## H-terminated Si(100)-(2×1) (one H per dimer atom), reacted benzaldehyde (turned into C7H7O (with H from the slab, on Si)), coverage = 0.85/nm2
r2SCAN on r2SCAN+rVV10 geometries results
remark: other products may be lower
vacuum level (VL) shift due to the adsorbate, referenced to the adsorbate-free surface: -0.13 eV

## α-cristobalite SiO2(101) with 4.9 single silanols per nm², reacted GaMe (split into GaHO (with OH from the slab, with no bond to the surface) and CH3 (on Si)), coverage 0.61 per nm²
r2SCAN on r2SCAN+rVV10 geometries results
remark: other products may be lower
vacuum level (VL) shift due to the adsorbate, referenced to the adsorbate-free surface: -0.12 eV

## α-Al2O3 (0001) (hydroxylated, bridging OH: 15.3 nm⁻²), intact adsorbed AlMe2Cl, coverage = 0.73/nm2
r2SCAN on r2SCAN+rVV10 geometries results
vacuum level (VL) shift due to the adsorbate, referenced to the adsorbate-free surface: 1.13 eV

## clean m-HfO2(001), reacted acetylacetone (enol) (split into C5H7O2 (on Hf) and H (on O)), coverage = 0.95/nm2
r2SCAN on r2SCAN+rVV10 geometries results
remark: the surface is metastable, as it has a lower form; other products may be lower
vacuum level (VL) shift due to the adsorbate, referenced to the adsorbate-free surface: -1.32 eV